First-principles data

r2SCAN molecular dynamics run on non-crystalline HfO₂ bearing 6.7 OH nm⁻², then with F in place of OH at 6.7 nm⁻², recoil ejection of HfF from the surface, kick along the outward normal to the group HfF as a whole with ligands that it shared with its neighbours, which has 4 Hf-O, 2 Hf-F and 1 F-Hf bonds to the surface and whose Hf lies 3.49 Å below the highest atom, 1.19 nm² cell at 0 K (remark: not checked against measurements; may be off, as the trajectory didn't conserve energy well; it probably has to squeeze past another atom; a learned potential made the glass; the threshold for a recoil of one of its atoms alone could be quite different) finished: critical recoil energy for the Hf to be ejected as HfF₃O = 25.3 eV